DFT results

Compound  System  Functional  Remark  Result
Si(111), with one H on each top Si atom  etch step (*Si)SiBr3 + HCl(g) → *SiH + SiBr3Cl(g) (HCl breaking the last Si-Si back bond), 1.15 nm² cell  transition-state theory on rev-vdW-DF2//r2SCAN+rVV10  r2SCAN+rVV10 missed its lab check on barriers  log10(r/s⁻¹) for barrier crossing per vacant site from the gas at 1 Torr and 25 °C -27.6; log10(r/s⁻¹) for barrier crossing per vacant site from the gas at 1 Torr and 250 °C -14.5; log10(r/s⁻¹) for barrier crossing per vacant site from the gas at 1 Torr and 600 °C -7.5; decadic logarithm of the barrier-crossing rate constant in s⁻¹ from the adsorbed state at 25 °C -21.9; decadic logarithm of the barrier-crossing rate constant in s⁻¹ from the adsorbed state at 250 °C -7.6
trimethylsilyl-passivated SiO$_{2}$ (101) surface (α-cristobalite model) with 2.4 ≡Si-O-SiMe3 and 2.4 OH per nm²  etch step (*O)Si(CH3)3 + HCl(g) → (*O)SiCl(CH3)2 + CH4(g) (HCl replacing CH3), 1.63 nm² cell  transition-state theory on RPBE//r2SCAN+rVV10  r2SCAN+rVV10 missed its lab check on barriers  log10(rate/s⁻¹) per free site, from the gas at 1 Torr and 25 °C -27.8; log10(rate/s⁻¹) per free site, from the gas at 1 Torr and 250 °C -14.9; log10(rate/s⁻¹) per free site, from the gas at 1 Torr and 600 °C -8.0